[r2SCAN shifted to the HSE06 gap] Ba10CuZn4W5O30 (C2/m): direct absorption edge (α = 1 μm⁻¹) = 4.30 eV, computed absorption onset energy minus bandgap = 0.86 eV, direct absorption edge (α = 10 μm⁻¹) = 6.28 eV, α_dir(589 nm) = 0.00 per μm, theoretical maximum power conversion efficiency of a 0.5 μm thick solar cell from direct absorption = 0.0 %
[r2SCAN] PtCu2Au (Fm-3m): N(EF) including spin-orbit coupling = 0.32 per eV per atom
[r2SCAN] Ir2Ce3B2N3 (I4/mmm): electronic density of states at the Fermi level N(EF) = 0.54 per eV per atom
[r2SCAN] Zn15Au2Hf2 (R-3m): 5d orbital population per Hf atom (occupied states) = 3.8, EF-referenced center of mass of the occupied Hf 5d partial DOS = -2.14 eV, 5d orbital population per Au atom (occupied states) = 9.7, EF-referenced center of mass of the occupied Au 5d partial DOS = -5.20 eV, 3d orbital population per Zn atom (occupied states) = 10, EF-referenced center of mass of the occupied Zn 3d partial DOS = -7.91 eV
[r2SCAN] NaFr2AsO4 (P21/m): Bader volume averaged over Fr sites = 37.2 Å³, Bader volume averaged over Na sites = 8.6 Å³, Bader volume averaged over As sites = 7.8 Å³, Bader volume averaged over O sites = 17.8 Å³
[r2SCAN] MgZnGa5 (P4/mmm): stiffness coefficient c11 = 95.8 GPa, stiffness coefficient c12 = 27.2 GPa, stiffness coefficient c13 = 55.6 GPa, stiffness coefficient c33 = 69.3 GPa, stiffness coefficient c44 = 4.4 GPa, stiffness coefficient c66 = 15.6 GPa
[r2SCAN+U] TiCr2MnO6 (R3): avg. Bader charge (Mn) = 1.56 e, avg. Bader charge (Cr) = 1.87 e, avg. Bader charge (Ti) = 2.35 e, avg. Bader charge (O) = -1.28 e
[r2SCAN shifted to the HSE06 gap] BeMgSe2 (Cm): direct absorption edge (α = 1 μm⁻¹) = 4.01 eV, computed absorption onset energy minus bandgap = 0.30 eV, direct absorption edge (α = 10 μm⁻¹) = 4.94 eV, α_dir(589 nm) = 0.00 per μm, theoretical maximum power conversion efficiency of a 0.5 μm thick solar cell from direct absorption = 0.0 %
[r2SCAN] Fe3Ni2N (P4132): atomic volume = 10.2 Å³/atom
[r2SCAN+rVV10] C7H17NaO10 (P21): electric field gradient (EFG) Vzz at sodium nuclei = -0.60 ×10²¹ V/m², EFG asymmetry parameter η at the Na site = 0.69, size of the Na NMR quadrupolar coupling CQ = 1.52 MHz, max. NQR freq. (Na) = 0.819 MHz
[r2SCAN] In2PdMg2 (I41/amd): Bader volume averaged over Mg sites = 7.8 Å³, Bader volume averaged over Pd sites = 28.8 Å³, Bader volume averaged over In sites = 32.1 Å³
[r2SCAN] Re2ThLa2N6 (I4/mmm): 5f orbital population per Th atom (occupied states) = 0.7, EF-referenced center of mass of the occupied Th 5f partial DOS = -2.83 eV, 5d orbital population per Re atom (occupied states) = 4.8, EF-referenced center of mass of the occupied Re 5d partial DOS = -4.15 eV, 2p orbital population per N atom (occupied states) = 4.0, EF-referenced center of mass of the occupied N 2p partial DOS = -4.13 eV
[r2SCAN+U] FeMg2AsO6 (R3): average electron effective mass = 4.30 m_e
[r2SCAN+U] Na2Mg2Fe2S3O24Se3 (R3): 3d orbital population per Fe atom (occupied states) = 5.6, centroid of the occupied Fe 3d PDOS (E_VBM = 0) = -5.93 eV, 4p orbital population per Se atom (occupied states) = 1.4, centroid of the occupied Se 4p PDOS (E_VBM = 0) = -5.60 eV, 3p orbital population per S atom (occupied states) = 1.2, centroid of the occupied S 3p PDOS (E_VBM = 0) = -6.16 eV
[r2SCAN+U] Co2NiLi3O6 (C2/m): 3d orbital population per Ni atom (occupied states) = 8.1, centroid of the occupied Ni 3d PDOS (E_VBM = 0) = -3.75 eV, 3d orbital population per Co atom (occupied states) = 7.2, centroid of the occupied Co 3d PDOS (E_VBM = 0) = -2.34 eV, 2p orbital population per O atom (occupied states) = 5.1, centroid of the occupied O 2p PDOS (E_VBM = 0) = -3.62 eV
[r2SCAN shifted to the HSE06 gap] MgCa2BaSi2O8 (P-3): refractive index in the long-wavelength limit = 1.74, ε∞ = 3.04, refractive index at 589 nm = 1.76, optical anisotropy Δn in the long-wavelength limit = 0.029, refractive-index anisotropy at 589 nm = 0.030, reciprocal dispersive power = 61